crystal, space group, system, method, remark, γ_surf [J m⁻²]
InCu8(100) surface, I4/mmm, d_slab = 15.5 Å, HSE, doubtful: it includes the strain energy of another functional's geometry, 1.4
YRhPO, P4/nmm, "(101) surface, 10.5 Å film", MACE-MPA-0 (machine-learned potential), -, 0.9
Au2Yb(110) surface, I4/mmm, d_slab = 7.8 Å, GGA-PBEsol, -, 0.9
Sn5As4P(001) surface, I4/mmm, d_slab = 14.2 Å, HSE, doubtful: it includes the strain energy of another functional's geometry, 0.4